near-interfacial V_O defect containing 2 added F atoms, a-Al2O3 on a-In3GaZn2O8, 5.2 Å into the a-Al2O3 from interface 1 by HISS (remark: one site in one model; shallow levels aren't counted) -> Fermi-level-independent charge state in the band gap of amorphous In3GaZn2O8 0.00 e
complex of an O vacancy and 2 substitutional Al (replacing 2 neighboring Hf) close to the amorphous HfO2/amorphous In3GaZn2O8 interface, 0.1 Å into the a-HfO2 from interface 1 by TASK (remark: one site in one model; shallow levels aren't counted; a nearby site is lower; a lower state of another sort isn't counted; includes a wider rearrangement of the stack) -> Fermi-level-independent charge state in the band gap of amorphous In3GaZn2O8 0.00 e